DFT results

When Ba incorporated on the Hf sublattice (Ba$_{\mathrm{Hf}}$) in HZO (HfZrO$_{4}$) (space group Cmmm) is calculated with DFT-r2SCAN (remark: this charge state isn't settled), the shortest Ba–O separation, defect charge -2 is 2.40 angstrom and the Ba dopant offset from the lattice site at q = -2 is 0.36 angstrom.